Computed values

Q: What does PET-OMat-S (machine-learned potential) give for cubic PbCa3 (Pm-3m) (biaxial ε∥ = +2%, (110) plane)?
A: The total energy per atom referenced to zero strain is 4.622 meV/atom and the average in-plane stress (tensile positive) is 1.076 GPa.

Q: What does r2SCAN give for tetragonal Pb5STe4 (I4/mmm) (remark: doubtful: it includes the strain energy of another functional's geometry)?
A: The E_form is -0.52 eV per atom.